Computed values

- H transfer to the surface, SiHOC(CF3)(CHC(CF3)(O))* → SiOC(CF3)(CHC(CF3)(O))* + H*, on Ru(0001): rev-vdW-DF2 (remark: this method missed its lab check) energy barrier for the surface reaction from the adsorbed initial state 0.09 eV